Simulation summary

Ni$_3$IrY$_2$ [R-3m, No. 166]; HSE06; formation energy -0.51 eV/atom
SrMg2Au2Al2 [R-3m]; r2SCAN; formation energy -0.50 eV/atom
Ca2NbN3 [C2/c]; r2SCAN; density 3.782 g/cm³; mean distance to the nearest neighbour 2.074 Å; lattice constant a 5.911 Å; lattice constant b 10.65 Å; lattice constant c 12.03 Å; β of the conventional cell 94.11 °
C10H8N2 [P21/c]; r2SCAN+rVV10+SOC; theoretical smallest direct gap 3.308 eV